Simulation summary

crystal & symmetry & case & method & remark & result & experiment \\
\hline
CoLiOSe & R3m, no. 160 & (11$\bar{2}$0)-oriented surface, d$_{slab}$ = 9.4 Å & DFT-PBEsol & - & average nearest-neighbor distance ⟨d$_{NN}$⟩ 1.982 Å; height difference between the highest and lowest nuclei in the film 8.341 Å; shortest interatomic contact 1.813 Å & - \\
Cs$_2$S$_3$ & Cmc2$_1$, no. 36 & (100)-oriented surface, d$_{slab}$ = 7.6 Å & DFT-PBEsol & - & electron affinity (EA) 2.57 eV & - \\
Cd$_3$Th & P6$_3$/mmc, no. 194 & - & PET-MAD-S 1.6 (machine-learned potential) & - & single-crystal elastic constant C11 7.43 GPa; single-crystal elastic constant C12 160.2 GPa; single-crystal elastic constant C13 57.29 GPa; single-crystal elastic constant C33 121.2 GPa; single-crystal elastic constant C44 17.44 GPa & - \\
alpha-AlC$_2$Ti$_3$ & - & - & DFT-PBE & - & lattice parameter a 3.079 Å; lattice constant c 18.66 Å & a = 3.075, c = 18.578 Å \\
AlCuTi$_2$ & Pmmm, no. 47 & (110)-oriented surface, d$_{slab}$ = 4.6 Å & EAM (force field) & - & γ$_{surf}$ 1.23 J m-2 & - \\
CdSnTe$_2$ & R$\bar{3}$m, no. 166 & (11$\bar{2}$0)-oriented surface, d$_{slab}$ = 8.7 Å & DFT-PBEsol & - & average nearest-neighbor distance ⟨d$_{NN}$⟩ 2.855 Å; height difference between the highest and lowest nuclei in the film 7.223 Å; shortest interatomic contact 2.816 Å & - \\
AlGaO$_3$ & R3, no. 146 & lead replacing gallium (PbGa) (6-fold site), 1/8 substitution & DFT-PBE & - & total magnetic moment per cell 0.924 μB; largest atomic spin magnetic moment 0.252 μB & - \\
Si$_3$Sn & Pmn2$_1$, no. 31 & (100)-oriented surface, 4.0 Å layer with hydrogen surface passivation & DFT-r2SCAN & - & slab thickness between the outermost non-H nuclei 2.157 Å; smallest separation between two non-hydrogen atoms 2.339 Å & - \\
N$_6$Nb$_3$Ta$_2$V & P3m1, no. 156 & - & DFT-r2SCAN & - & lattice parameter a 2.921 Å; lattice constant c 17.05 Å & - \\
MgS$_3$Zn$_2$ & Cc, no. 9 & (010)-oriented surface, d$_{slab}$ = 5.7 Å & DFT (LDA) & - & γ$_{surf}$ 0.71 J m-2 & - \\
VF2 & P42/mnm & (001) surface, 6.6 Å film & LDA+U & doubtful: it includes the strain energy of another functional's geometry & γ$_{surf}$ 1.40 J m-2 & - \\
O$_2$Ru & P4$_2$/mnm, no. 136 & (001)-oriented surface, d$_{slab}$ = 6.2 Å & DFT-PBE & - & near-Fermi-level density of states (DOS, window half-width ≈ 0.2 eV) 0.615 states/eV per atom & - \\
HfSe$_6$TaZr & P312, no. 149 & ultrathin sheet, 2-layer stack & PBE+D3(BJ) & - & average nearest-neighbor distance ⟨d$_{NN}$⟩ 2.623 Å; out-of-plane distance between the outermost atoms 9.339 Å; avg. interlayer spacing 6.084 Å & - \\
Bi$_2$InSbTe$_6$ & Cm, no. 8 & ultrathin sheet, 1L nanosheet & DFT (LDA) & - & theoretical direct band gap 0.840 eV & - \\
SeSn$_3$Te$_2$ & P$\bar{3}$m1, no. 164 & (11$\bar{2}$0)-oriented surface, d$_{slab}$ = 8.9 Å & DFT-PBEsol & - & ionization energy 4.52 eV & - \\
COSSi$_2$ & Cc, no. 9 & - & DFT-PBEsol & - & Hill shear modulus 52.54 GPa; E$_{VRH}$ 121.2 GPa; ν$_H$ 0.154; speed of sound (longitudinal, polycrystalline) 7.217 km s⁻¹; v$_t$ (polycrystal) 4.617 km s⁻¹; Debye temperature (elastic) 603.6 K & - \\
Ga$_2$NiS$_4$ & - & neutral nickel vacancy defect (VNi) in a sheet, 28 atoms/cell & DFT-r2SCAN & - & total magnetic moment per cell 4 μB; largest atomic spin magnetic moment 1.100 μB & - \\
delta′-NTi$_2$ & I4$_1$/amd, no. 141 & (001)-oriented surface, d$_{slab}$ = 11.1 Å & BLYP & doubtful: it includes the strain energy of another functional's geometry & γ$_{surf}$ 1.47 J m-2 & - \\
gupeiite (Fe$_3$Si) & - & (110)-oriented surface, d$_{slab}$ = 5.9 Å & DFT-PBE & doubtful: it includes the strain energy of another functional's geometry & γ$_{surf}$ 2.33 J m-2 & - \\
N$_4$Ti$_7$Zr & Amm2, no. 38 & (010)-oriented surface, d$_{slab}$ = 10.5 Å & revPBE & - & near-Fermi-level density of states (DOS, window half-width ≈ 0.2 eV) 0.826 states/eV per atom & - \\
GaV$_3$ & Cmmm, no. 65 & (010)-oriented surface, d$_{slab}$ = 6.2 Å & DFT-PBE & - & average nearest-neighbor distance ⟨d$_{NN}$⟩ 2.571 Å; height difference between the highest and lowest nuclei in the film 4.546 Å; shortest interatomic contact 2.502 Å & - \\
CdF$_8$Mg$_3$ & P2/m, no. 10 & - & DFT-PBEsol & - & average volume per atom 12.0 Å^3/atom & - \\
LaSbO4 & Pbcn & (010) surface, 12.9 Å film & DFT-PBE & - & theoretical direct band gap 2.619 eV & - \\
AsCdCs$_4$P & R3m, no. 160 & bismuth replacing cadmium (BiCd), 1/4 substitution & DFT-PBEsol & - & lattice parameter a 6.210 Å; lattice constant c 28.00 Å; average of the 2 shortest interatomic distances from the doping site 2.639 Å; per-atom volume change ΔV/V$_0$ -0.312 % & - \\
AsNb$_3$P$_2$ & C2, no. 5 & - & DFT-PBE & - & formation energy -0.91 eV per atom & - \\
alpha-Bi$_2$O$_3$ & - & (010)-oriented surface, d$_{slab}$ = 8.1 Å & rSCAN & doubtful: it includes the strain energy of another functional's geometry & γ$_{surf}$ 0.33 J m-2 & - \\
AsSbSnZn & R3m, no. 160 & neutral antimony vacancy defect (VSb), 28 atoms/cell & DFT-PBEsol & - & near-Fermi-level density of states (DOS, window half-width ≈ 0.4 eV) 0.234 states/eV per atom & - \\
Ge$_5$Sn & C2/m, no. 12 & (110)-oriented surface, 7.9 Å layer with hydrogen surface passivation & DFT-PBE & - & ionization energy 4.84 eV & - \\
NiIrSi2 & Pmn21 & - & PET-OMat-S (machine-learned potential) & - & bulk modulus B$_0$ 186 GPa & - \\
antifluorite Li$_2$Se & - & (110)-oriented surface, d$_{slab}$ = 12.8 Å & HSE06@PBE & - & electron affinity (EA) 1.83 eV & - \\
Ag$_3$Sn & Pmmn, no. 59 & (100)-oriented surface, d$_{slab}$ = 4.8 Å & DFT-PBEsol & - & γ$_{surf}$ 0.79 J m-2 & - \\
GaInO$_4$Zn & R3m, no. 160 & lead replacing gallium (PbGa), 1/4 substitution & RPBE & doubtful: it includes the strain energy of another functional's geometry & substitution energy E$_{sub}$ 3.80 eV & - \\